DFT results

MoTe2(001) [P2_1/m]/As2Te3(001) [C2/m] was studied in r²SCAN+rVV10 with HSE06 band edges (remark: this method failed a lab check: a barrier's change between two metals on one substrate), where its φBn equals 0.54 eV and its φBp equals 0.12 eV.